Formula & System & Theory & Remark & Result \\
\hline
S substituting for Al at the Σ5 (310)[001] symmetric tilt grain boundary in CsCl-type RuAl & 3.55 solute atoms per nm² & LAK + Landauer transport & the same calculation in r2SCAN missed its lab check on pure metals' clean boundaries; may not be converged & solute-induced increase in specific grain boundary resistance 0.17 fΩ m²; ASR (area-specific resistance) 2.74 fΩ m²; electron reflection coefficient R (mean) 78.1 %; G/A (Landauer) 0.2854 ×10¹⁵ S/m² \\
W-doped Σ5 (210)[001] symmetric tilt grain boundary in fcc Cu & occupying Cu lattice sites, 1.17 solutes per nm² & r2SCAN + Landauer transport & this method missed its lab check on pure metals' clean boundaries; may not be converged & solute-induced increase in specific grain boundary resistance 0.326 fΩ m²; ASR (area-specific resistance) 0.467 fΩ m²; electron reflection coefficient R (mean) 35.1 %; G/A (Landauer) 0.7513 ×10¹⁵ S/m² \\
Al_Ni at the Σ5(210)[001] STGB in NiAl (CsCl structure) & segregant areal density 1.36 nm^-2 & PBEsol + Landauer transport & the same calculation in r2SCAN missed its lab check on pure metals' clean boundaries; may not be converged & solute-induced increase in specific grain boundary resistance 0.066 fΩ m²; ASR (area-specific resistance) 0.849 fΩ m²; electron reflection coefficient R (mean) 46.5 %; G/A (Landauer) 0.5473 ×10¹⁵ S/m² \\
interstitial O at the asymmetric 70° grain boundary (10 -6 -4 1)/(8 -6 -2 -9) in hcp Ru & site ranked 85 of 137 from the most stable by a learned potential, 0.99 solute atoms per nm² & r2SCAN + Landauer transport & this method missed its lab check on pure metals' clean boundaries & solute-induced increase in specific grain boundary resistance 0.040 fΩ m²; ASR (area-specific resistance) 0.800 fΩ m²; mean probability of electron backscattering into the (10 $\bar{6}$ $\bar{4}$ 1) grain for incidence from that grain 53.0 %; mean probability of electron backscattering into the (8 $\bar{6}$ $\bar{2}$ $\bar{9}$) grain for incidence from that grain 58.6 %; G/A (Landauer) 0.6976 ×10¹⁵ S/m² \\
Mg_Co substitution at the Σ11 (113)[1$\bar{1}$0] STGB in CaF2-type CoSi$_{2}$ & segregant areal density 2.13 nm^-2 & LAK + Landauer transport & the same calculation in r2SCAN missed its lab check on pure metals' clean boundaries; may not be converged & solute-induced increase in specific grain boundary resistance -0.31 fΩ m²; ASR (area-specific resistance) 1.75 fΩ m²; electron reflection coefficient R (mean) 58.3 %; G/A (Landauer) 0.3324 ×10¹⁵ S/m² \\
Cu at the Σ3 (111)[1-10] symmetric tilt grain boundary (coherent twin) in fcc Ir & substituting for Ir, 3.12 solute atoms per nm² & LAK + Landauer transport & the same calculation in r2SCAN missed its lab check on pure metals' clean boundaries; may not be converged & solute-induced increase in specific grain boundary resistance 0.224 fΩ m²; ASR (area-specific resistance) 0.323 fΩ m²; electron reflection coefficient R (mean) 37.5 %; G/A (Landauer) 1.161 ×10¹⁵ S/m² \\
Sn-doped Σ5 (210)[001] symmetric tilt grain boundary in fcc Rh & occupying Rh lattice sites, 3.1 solutes per nm² & LAK + Landauer transport & the same calculation in r2SCAN missed its lab check on pure metals' clean boundaries; may not be converged & solute-induced increase in specific grain boundary resistance 0.166 fΩ m²; ASR (area-specific resistance) 0.467 fΩ m²; electron reflection coefficient R (mean) 52.6 %; G/A (Landauer) 1.124 ×10¹⁵ S/m² \\
Ta at the Σ13 (431) symmetric tilt boundary with a [$\bar{1}$11] tilt axis in bcc molybdenum & occupying Mo lattice sites, 0.99 solutes per nm² & PBEsol + Landauer transport & the same calculation in r2SCAN missed its lab check on pure metals' clean boundaries; may not be converged & solute-induced increase in specific grain boundary resistance 0.003 fΩ m²; ASR (area-specific resistance) 0.774 fΩ m²; electron reflection coefficient R (mean) 48.7 %; G/A (Landauer) 0.6295 ×10¹⁵ S/m² \\
Cu substituting for Sc at the Σ11 (113)[1-10] symmetric tilt grain boundary in L12 Al3Sc & segregant areal density 0.9 nm^-2 & r2SCAN + Landauer transport & this method missed its lab check on pure metals' clean boundaries; may not be converged & solute-induced increase in specific grain boundary resistance -0.16 fΩ m²; ASR (area-specific resistance) 1.58 fΩ m²; electron reflection coefficient R (mean) 47.5 %; G/A (Landauer) 0.3004 ×10¹⁵ S/m² \\
Al_Ni substitutional defect at the (011) twin boundary of MnP-type NiSi & segregant areal density 1.51 nm^-2 & LAK + Landauer transport & the same calculation in r2SCAN missed its lab check on pure metals' clean boundaries; may not be converged & solute-induced increase in specific grain boundary resistance -0.070 fΩ m²; ASR (area-specific resistance) 1.81 fΩ m²; electron reflection coefficient R (mean) 50.3 %; G/A (Landauer) 0.2780 ×10¹⁵ S/m² \\
W-on-Mo substitutional defect at a C11b MoSi$_{2}$ (112)/[1$\bar{1}$0] symmetric tilt boundary & segregant areal density 4.89 nm^-2 & r2SCAN + Landauer transport & this method missed its lab check on pure metals' clean boundaries; the solute hardly binds there; the solute's site lies off the boundary plane; may not be converged; sensitive to the cell, as the crystal has few channels & solute-induced increase in specific grain boundary resistance 0.2 fΩ m²; ASR (area-specific resistance) 15.1 fΩ m²; electron reflection coefficient R (mean) 66.2 %; G/A (Landauer) 0.04395 ×10¹⁵ S/m² \\
interstitial B at the (113) twin boundary of C54-TiSi$_{2}$ & 2.79 solute atoms nm⁻², cell setting with a shortest and c longest & PBEsol + Landauer transport & the same calculation in r2SCAN missed its lab check on pure metals' clean boundaries; may not be converged & solute-induced increase in specific grain boundary resistance 0.020 fΩ m²; ASR (area-specific resistance) 1.68 fΩ m²; electron reflection coefficient R (mean) 50.2 %; G/A (Landauer) 0.2987 ×10¹⁵ S/m² \\